We ran DFT (r2SCAN) on a La-for-Sr substitution in strontium iron gold oxide (Sr2FeAuO6) in #148 (1 in 6) (remark: not the ground state) and found that its total magnetic moment per cell is 14 μB and its largest local spin magnetic moment μ_spin is 3.739 μB.
We ran DFT (r2SCAN) on Ag substituting for Cd in CsKCd2Sb2 in P-3m1 (1 in 8) (remark: doubtful: the moment doesn't fit the electron count, so bands are partly filled on this k-mesh) and found that its total magnetic moment per cell is 0.539 μB and its largest local spin magnetic moment μ_spin is 0.046 μB.